{"formula": "Au4Sc3Zr", "sg": "#107", "xc": "DFT (PBEsol)", "DOS near EF (about ±0.4 eV) [states/eV per atom]": 0.997, "Γ-point frequency of the computational cell's topmost phonon branch [cm⁻¹]": 222.0}
{"formula": "PbSi3", "sg": "#187", "xc": "SCAN", "DOS near EF (about ±0.2 eV) [states/eV per atom]": 0.159}
{"formula": "In7NSb6", "sg": "R3m", "xc": "HSE06 hybrid DFT", "remark": "doubtful: it includes the strain energy of another functional's geometry", "enthalpy of formation [eV per atom]": 0.01}
{"formula": "PbGeTe4", "sg": "#97", "case": "(001) in-plane biaxial strain of +0.5%", "xc": "r2SCAN meta-GGA", "strain along the (001) plane normal [%]": -0.454}